First-principles data

Within DFT (r2SCAN), a γ-TiAl(101) slab (P4/mmm, No. 123) (9.2 Å film) is found to have an electron work function of 4.4 eV.
a RhPb2(101) slab (I4/mcm, No. 140) (8.8 Å film) was studied in DFT (r2SCAN), where its electron work function equals 4.0 eV.
Within DFT (PBE), a Cl-for-C substitution (Cl_C) in a sheet of YCI (12.5% Cl) is found to have an electron work function of 4.5 eV.
a PdNiIn3(11-20) slab (P3m1, No. 156) (8.9 Å film) was studied in DFT (PBE), where its electron work function equals 4.1 eV.
Within revPBE, a film, in (111) orientation, of Cu (about 10 Å thick, with Ir for the outermost Cu) is found to have an electron work function of 5.6 eV.
Within DFT (PBE), a MnNi2Ge2(001) slab (Cmcm, No. 63) (5.0 Å film) is found to have an electron work function of 4.9 eV.
Within PBE+D3(BJ), an ultrathin sheet of Janus PtSSe (3 layers) is found to have an electron work function of 5.6 eV.
Within DFT (PBEsol), a Si3C(100) slab (Pmn21, No. 31) (8.4 Å film) is found to have an electron work function of 4.9 eV.